Computed values

Task: estimate the transition-state theory on rev-vdW-DF2//r2SCAN+rVV10 result for MoO2Cl2 adsorbed on a full inhibitor layer of HCOOH (bound by HCOOH + OH* → CHO2* + H2O; 4.1 per nm²) on OH-terminated amorphous SiO2 (4.1 OH nm⁻²) (slab cell with a surface area of 1.45 nm²) (remark: not checked against measurements; one patch of a glass that a learned potential made; the slab has a lower form; with estimated vibrations).
Answer: Arrhenius E_des for intact molecular desorption at 400 °C 0.60 eV, log10 of the rate coefficient for molecular desorption in s⁻¹ at 250 °C 10.6, log10 of the rate coefficient for molecular desorption in s⁻¹ at 400 °C 11.9 and log10 of the rate coefficient for molecular desorption in s⁻¹ at 550 °C 12.7